Computed values

reaction Ir(C2H4)(Cp)* → Ir(C2H4)* + (Cp)* on Ir(100) / harmonic transition-state theory on optB88-vdW//rev-vdW-DF2 (remark: the same calculation in rev-vdW-DF2 missed its lab check on barriers) / log10 of the backward rate constant in s⁻¹ (300 °C, per site at unit coverages) 0.1
HCOOH* dissociation to HCOO* + H* on CH₂CHCH₂/Ru(0001) with 2.9 CH₂CHCH₂ species/nm², 1.02 nm² cell / harmonic transition-state theory on r2SCAN+rVV10//rev-vdW-DF2 (remark: the same calculation in rev-vdW-DF2 missed its lab check on clean surfaces' barriers) / log10 of the backward rate constant in s⁻¹ (300 °C, per site at unit coverages) 0.2